Within r2SCAN+rVV10, TaCl5 adsorbed on a free monolayer of h-BN (coverage 0.74 per nm², intact) is found to have a min. nonbonded d(Ta···N), Ta in adsorbate, N in surface of 3.75 angstrom and a largest change in Ta-Cl bond length on adsorption of 0.038 angstrom.